Simulation summary

[Boltzmann transport at a constant relaxation time (r2SCAN's bands fitted to HSE06's, with spin-orbit coupling)] orthorhombic SrCdO2 (space group Pnma, orthorhombic): n-type PF_best/PF_worst at 600 K and the optimal doping for the best axis = 1.1, thermoelectric power factor (PF) anisotropy ratio, best/worst axis, with hole doping optimised for the best axis (T = 600 K) = 27.7, Fermi surface complexity factor at a hole concentration of 10²¹ cm⁻³ and 600 K = 2.9